DFT results

ordered Cs0.5K1.5Te in P-4m2, No. 115 by PET-MAD-S 1.6 (machine-learned potential) → C44 4.10 GPa, Poisson's ratio (Hill) 0.313, polycrystalline longitudinal sound velocity 2.654 km s⁻¹, isotropic aggregate V_S 1.385 km s⁻¹, elastic Debye temperature θ_D 126.1 K
V3Ag2 in I4/mmm by PET-OMat-S (machine-learned potential) → C44 47.29 GPa, Poisson's ratio (Hill) 0.369, polycrystalline longitudinal sound velocity 4.582 km s⁻¹, isotropic aggregate V_S 2.090 km s⁻¹, elastic Debye temperature θ_D 282.6 K
Ta2CuAl5 in P4/mmm, No. 123 by PET-OMAD-S (machine-learned potential) → C44 88.11 GPa, Poisson's ratio (Hill) 0.240, polycrystalline longitudinal sound velocity 5.522 km s⁻¹, isotropic aggregate V_S 3.228 km s⁻¹, elastic Debye temperature θ_D 428.9 K
MoGe2C3 in P3m1, No. 156 by PET-OMat-S (machine-learned potential) → C44 74.13 GPa, Poisson's ratio (Hill) 0.278, polycrystalline longitudinal sound velocity 6.967 km s⁻¹, isotropic aggregate V_S 3.866 km s⁻¹, elastic Debye temperature θ_D 552.6 K